Calculated properties

crystal; symmetry; case; method; remark; result
Pt2Ge; P31m; Au substituting for Pt (11-fold site), 1 in 18; hybrid DFT (HSE06); -; substitution energy 0.6 eV
Ag3In; P63/mmc; -; PBEsol+D3(BJ); doubtful: it includes the strain energy of another functional's geometry; E_form -0.1 eV/atom